Simulation summary

Q: What does HSE06 give for ZrNi4In in F-43m?
A: The density of states within about 0.4 eV of the Fermi level is 0.587 states/eV per atom.

Q: What does r²SCAN+SOC give for a neutral Pt vacancy in SrPt2ZnIn in I-4m2 (25-atom cell)?
A: The density of states within about 0.4 eV of the Fermi level is 0.431 states/eV per atom.